DFT results

## SrPdTl in P-62m, no. 189
AM05 results
formation energy: -0.50 eV per atom

## Cu3HgZn in C2/c
r2SCAN+SOC results
remark: doubtful: it includes the strain energy of another functional's geometry
formation energy: 0.04 eV per atom

## Pb3Zn3S2Se4 in Cm, no. 8
DFT (LDA) results
remark: doubtful: it includes the strain energy of another functional's geometry
formation energy: -0.44 eV per atom

## Y4Fe3Bi8 in P-4m2, no. 115
DFT-PBE results
formation energy: -0.31 eV per atom